Ba3CrHf2O9 (C2/m, monoclinic) by r2SCAN+U → lattice vibrational free energy at 50 K 55 meV/atom, lattice vibrational free energy at 100 K 53 meV/atom, lattice vibrational free energy at 200 K 42 meV/atom, lattice vibrational free energy at 298 K 22 meV/atom, lattice vibrational free energy at 600 K -78 meV/atom, lattice vibrational free energy at 1000 K -267 meV/atom
Lu2O3 (R-3c, rhombohedral) by r2SCAN → lattice vibrational free energy at 50 K 56 meV/atom, lattice vibrational free energy at 100 K 54 meV/atom, lattice vibrational free energy at 200 K 43 meV/atom, lattice vibrational free energy at 298 K 23 meV/atom, lattice vibrational free energy at 600 K -75 meV/atom, lattice vibrational free energy at 1000 K -262 meV/atom
PdF2 (Pa-3) by r2SCAN → lattice vibrational free energy at 50 K 45 meV/atom, lattice vibrational free energy at 100 K 43 meV/atom, lattice vibrational free energy at 200 K 30 meV/atom, lattice vibrational free energy at 298 K 8 meV/atom, lattice vibrational free energy at 600 K -101 meV/atom, lattice vibrational free energy at 1000 K -303 meV/atom
InSbSe (Cm, monoclinic) by r2SCAN+rVV10 → lattice vibrational free energy at 50 K 21 meV/atom, lattice vibrational free energy at 100 K 14 meV/atom, lattice vibrational free energy at 200 K -15 meV/atom, lattice vibrational free energy at 298 K -54 meV/atom, lattice vibrational free energy at 600 K -220 meV/atom, lattice vibrational free energy at 1000 K -499 meV/atom
Cs2PtH6 (Fm-3m, cubic) by r2SCAN → lattice vibrational free energy at 50 K 140 meV/atom, lattice vibrational free energy at 100 K 136 meV/atom, lattice vibrational free energy at 200 K 121 meV/atom, lattice vibrational free energy at 298 K 101 meV/atom, lattice vibrational free energy at 600 K 13 meV/atom, lattice vibrational free energy at 1000 K -147 meV/atom
Na2Si2S5 (Cmcm, orthorhombic) by r2SCAN → lattice vibrational free energy at 50 K 46 meV/atom, lattice vibrational free energy at 100 K 42 meV/atom, lattice vibrational free energy at 200 K 25 meV/atom, lattice vibrational free energy at 298 K -1 meV/atom, lattice vibrational free energy at 600 K -120 meV/atom, lattice vibrational free energy at 1000 K -336 meV/atom
AgZn2AlS4 (I-42m, tetragonal) by r2SCAN → lattice vibrational free energy at 50 K 41 meV/atom, lattice vibrational free energy at 100 K 37 meV/atom, lattice vibrational free energy at 200 K 20 meV/atom, lattice vibrational free energy at 298 K -6 meV/atom, lattice vibrational free energy at 600 K -128 meV/atom, lattice vibrational free energy at 1000 K -349 meV/atom
Ba2Mn2O5 (Pbam, orthorhombic) by r2SCAN+U → lattice vibrational free energy at 50 K 54 meV/atom, lattice vibrational free energy at 100 K 52 meV/atom, lattice vibrational free energy at 200 K 41 meV/atom, lattice vibrational free energy at 298 K 22 meV/atom, lattice vibrational free energy at 600 K -76 meV/atom, lattice vibrational free energy at 1000 K -263 meV/atom